monoclinic zinc tungstate, +1% equibiaxial strain in (100); DFT-PBE (remark: doubtful); hole effective mass (harmonic mean over directions): 1.998 m_0
Y4AlGaN6 (yttrium aluminum gallium nitride) [Cm, #8], keeping the In4AlGaN6 lattice; DFT-r2SCAN; mean nearest-neighbour (NN) spacing: 2.010 angstrom; ⟨dNN⟩ (Y site, 4-fold coordination): 2.231 angstrom
half-Heusler HfNiSi; DFT-HSE06; calculated lowest direct bandgap: 1.610 eV
TaSiC2 [P-4m2, #115]; LAK; ΔHf: 0.2 eV per atom
Ge2Pb3C3Sn2 [P3m1]; DFT (LDA); DOS near EF (about ±0.2 eV): 0.459 states/eV per atom
Ba2ZrPbO6 (barium zirconium lead oxide) [Fm-3m, #225], -1.5% equibiaxial strain in (111); r2SCAN+rVV10 (remark: doubtful); hole effective mass (harmonic mean over directions): 1.277 m_0
α-gallium; PET-OMAD-S (machine-learned potential); frequency of the lowest Γ-point optical mode (negative values denote imaginary frequencies): 72.51 cm-1
BiSbTe3 [R3m, #160]; PBE+D3(BJ); lattice constant a: 4.330 angstrom; c lattice constant: 30.00 angstrom; ρ_calc: 7.298 g/cm^3; mean nearest-neighbour (NN) spacing: 3.063 angstrom; shortest center-to-vertex distance in the Te coordination polyhedron: 3.012 angstrom; longest Te bond length in the first coordination shell: 3.231 angstrom
intermetallic CoAgAl5 [Cm, #8]; DFT-PBE (remark: doubtful: it includes the strain energy of another functional's geometry); ΔHf: -0.1 eV per atom
intermetallic Mg5Pb [R32, #155]; PET-OMAD-S (machine-learned potential); average volume per atom: 23 Å³/atom
AgInTe2 [I-42d]; DFT-PBE; ρ_calc: 5.665 g/cm^3; mean nearest-neighbour (NN) spacing: 2.823 angstrom; lattice constant a: 6.566 angstrom; c lattice constant: 13.00 angstrom; ⟨dNN⟩ (Ag site, 4-fold coordination): 2.812 angstrom [measured: density = 6.12 g/cm³ (chalcopyrite, X-ray), a = 6.42, c = 12.59 Å (chalcopyrite, 298 K)]
Sc2AlBiO6 (scandium aluminum bismuth oxide) [R3, #146], +2% equibiaxial strain in (0001); DFT-PBEsol; out-of-plane strain ε⊥ for the (0001) orientation: -1.770 %
NaAg4Br5 [C2/m], +1.6% biaxial strain in the (001) plane; DFT-PBE; energy relative to the unstrained structure: 1.460 meV atom⁻¹; half-trace of the in-plane stress tensor (compression negative): 0.593 GPa
Ag2ClBr [Imma], +3.6% biaxial strain in the (001) plane; DFT-PBE; longest Ag bond length in the first coordination shell: 2.979 angstrom; out-of-plane strain ε⊥ for the (001) orientation: -4.641 %
BAlAsSb [R3m, #160]; PBE+D3; hole effective mass (harmonic mean over directions): 0.214 m_0; Hill shear modulus: 55.16 GPa; Hill-averaged Young's modulus: 133.7 GPa; second-order elastic constant C11: 155.7 GPa; second-order elastic constant C12: 35.87 GPa
beta-lithium aluminide, +1.5% equibiaxial strain in (001); SevenNet-l3i5 (machine-learned potential) (remark: without LO-TO splitting); maximum zone-center phonon frequency (no LO-TO splitting): 370 cm-1